{"compound": "bare (111) face of copper", "system": "reaction CCTBA → Co2(CO)5(C6H10)* + CO* (CCTBA = dicobalt hexacarbonyl tert-butylacetylene) at a full inhibitor layer of aniline (bound by aniline → C6H6N* + ½ H2; 5.4 per nm²), less one molecule per cell,, supercell area of 1.48 nm²", "method": "r²SCAN+rVV10", "remark": "not checked against measurements; a product has no bond to the surface, and might desorb; a surface atom is drawn up, over an unknown barrier", "final-state energy with products adsorbed, relative to reactants at infinite separation [eV]": 1.22}
{"compound": "amorphous Al2O3 with 7.2 F per nm²", "system": "reaction F* + HfCl4 → Cl* + HfFCl3, 1.11 nm² cell, gas at 10 Pa", "method": "transition-state theory on ωB97M-V//r²SCAN+rVV10", "remark": "not checked against measurements; one patch of a glass that a learned potential made; other bonds change too; the slab has a lower form", "log10 k in s⁻¹ for the product desorption step at 250 °C": 2.6}
{"compound": "a-SiO2 with a surface OH coverage of 4.1 per nm²", "system": "reaction O-H* + RuCpEt(CO)2 → O-Ru(C5H5)(CO)2* + C2H6 (RuCpEt(CO)2 = dicarbonyl(cyclopentadienyl)(ethyl)ruthenium) at a full inhibitor layer of acetic acid (bound by AcOH + OH* → C2H3O2* + H2O; 3.4 per nm²), supercell area of 1.45 nm²", "method": "HSE06-D3(BJ)//r²SCAN+rVV10", "remark": "not checked against measurements; a higher saddle may lie on the way; a spectator ligand has slipped on or left its metal; an unconfirmed saddle; one patch of a glass that a learned potential made; the slab has a lower form", "transition-state energy referenced to the reactants at infinite separation [eV]": 2.80, "activation barrier from the adsorbed state [eV]": 3.56, "ETS(inhibited) − ETS(uninhibited), each at its best site [eV]": 2.74}
{"compound": "a-HfO2 with a surface OH coverage of 6.7 per nm²", "system": "reaction O-H* + InMe3 → O-InMe2* + CH4 (InMe3 = trimethylindium) at a full inhibitor layer of aniline (bound by aniline + OH* → C6H6N* + H2O; 4.2 per nm²), 1.19 nm² surface unit cell, gas-phase pressure of 10 Pa", "method": "transition-state theory on HSE06-D3(BJ)//r²SCAN+rVV10", "remark": "not checked against measurements; one patch of a glass that a learned potential made; with estimated vibrations", "log10 of the net rate per site in s⁻¹ at 150 °C, ignoring competing reactions": -13.9, "log10 of the net rate per site in s⁻¹ at 250 °C, ignoring competing reactions": -11.8, "log10 of the net rate per site in s⁻¹ at 350 °C, ignoring competing reactions": -10.4}
{"compound": "TiN (100), bare", "system": "reaction Mo(cht)(CO)3 → Mo(cht)(CO)2* + CO* (and then CO leaves to the gas; Mo(cht)(CO)3 = tricarbonyl(cycloheptatriene)molybdenum) at a full inhibitor layer of ethanol (bound by EtOH → C2H5O* + ½ H2; 6.7 per nm²), 1.78 nm² surface unit cell, gas-phase pressure of 10 Pa", "method": "transition-state theory on rev-vdW-DF2//r²SCAN+rVV10", "remark": "not checked against measurements; a higher saddle may lie on the way; from a constrained structure, not a true saddle; its electronic state is in doubt; with estimated vibrations", "log10 of the net rate per site in s⁻¹ at 150 °C, ignoring competing reactions": -28.0, "log10 of the net rate per site in s⁻¹ at 250 °C, ignoring competing reactions": -23.3, "log10 of the net rate per site in s⁻¹ at 350 °C, ignoring competing reactions": -20.0}
{"compound": "bare (0001) face of ruthenium", "system": "reaction [C6H5N]H* + Ru(acac)3 → [C6H5N]Ru(acac)2* + Hacac (Ru(acac)3 = tris(acetylacetonato)ruthenium) at a full inhibitor layer of aniline (bound by aniline → C6H6N* + ½ H2; 1.9 per nm²), 1.57 nm² surface unit cell, gas-phase pressure of 10 Pa", "method": "transition-state theory on optB88-vdW//r²SCAN+rVV10", "remark": "not checked against measurements; the top may be a constrained point on the way into the layer; with estimated vibrations", "log10 of the first-order rate constant for reaction of the adsorbed species, in s⁻¹, at 250 °C": 3.8}
{"compound": "amorphous Si3N4 bearing 4.3 fluorine atoms and 4.3 NH groups per square nanometer", "system": "reaction Ru(dmbd)(CO)3 → RuC9H10O3* (in which the surface's Si-N bond parts; Ru(dmbd)(CO)3 = tricarbonyl(2,3-dimethylbutadiene)ruthenium), supercell area of 1.16 nm²", "method": "rev-vdW-DF2//r²SCAN+rVV10", "remark": "not checked against measurements; its edge-sharing tetrahedra may be unusually reactive; one patch of a glass that a learned potential made; the slab has a lower form", "final-state energy with products adsorbed, relative to reactants at infinite separation [eV]": -0.28}
{"compound": "W(110), with half a layer of O in threefold hollows (2×1)", "system": "reaction [C4H9S]* + Hf(NMe2)4 → NMe2* + [C4H9S]Hf(NMe2)3 (Hf(NMe2)4 = tetrakis(dimethylamido)hafnium) at a full inhibitor layer of butanethiol (bound by BuSH → C4H9S* + ½ H2; 5.3 per nm²), 1.70 nm² cell", "method": "r²SCAN+rVV10", "remark": "not checked against measurements; an inhibitor lifts off the surface, over an unknown barrier; from a constrained structure, not a true saddle", "transition-state energy referenced to the reactants at infinite separation [eV]": 5.49, "activation barrier from the adsorbed state [eV]": 6.13}
{"compound": "bare (110) face of molybdenum", "system": "tricarbonyl(cycloheptatriene)molybdenum adsorbed on a full inhibitor layer of (dimethylamino)trimethylsilane (bound by SiMe3(NMe2) → SiC5H14N* + ½ H2; 2.0 per nm²), less one molecule per cell,, supercell area of 1.54 nm²", "method": "r²SCAN+rVV10", "remark": "the adsorbed molecule has taken so much charge that it has all but reacted", "d_min(Mo_mol–Mo_surf) [Å]": 2.61}
{"compound": "hydroxylated hexagonal La2O3(0001) (10.0 OH/nm²)", "system": "reaction MoO2Cl2 → MoO2Cl* + Cl* at a full inhibitor layer of butanethiol (bound by BuSH + OH* → C4H9S* + H2O; 5.8 per nm²), less one molecule per cell,, 1.20 nm² surface unit cell, gas-phase pressure of 10 Pa", "method": "transition-state theory on rev-vdW-DF2//r²SCAN+rVV10", "remark": "not checked against measurements; from a constrained structure, not a true saddle; the slab has a lower form; the surface has many forms, and lower ones may exist; the top may be a constrained point on the way into the layer; the top of the way in, as none of the reaction's own was located; with estimated vibrations", "log10 of the first-order rate constant for reaction of the adsorbed species, in s⁻¹, at 400 °C": 9.7}
{"compound": "disordered RuO2 layer on Ru(0001), with 3.8 OH per nm² (a model of ruthenium's native oxide), carrying the product of O-H* + MoF6 → O-MoF5* + HF", "system": "H2 adsorbed, 1.57 nm² surface unit cell, gas-phase pressure of 10 Pa", "method": "transition-state theory on optB88-vdW//r²SCAN+rVV10", "remark": "not checked against measurements; its electronic state is in doubt; one patch of a glass that a learned potential made; the precursor's own reaction is doubtful", "log10(equilibrium coverage) of the molecularly adsorbed species at 250 °C, as a fraction of sites and with reactions neglected": -8.0}